VPd3 [Pm-3m], Ag substituting for V, 1 in 8 by hybrid DFT (HSE06) => density of states within about 0.4 eV of the Fermi level 0.659 states/eV per atom, spin polarisation near the Fermi level 29.62 %, largest spin moment on one atom 2.297 μB
lanthanum nickel boride (LaNi4B) [No. 191] by DFT-PBEsol => density of states within about 0.4 eV of the Fermi level 0.564 states/eV per atom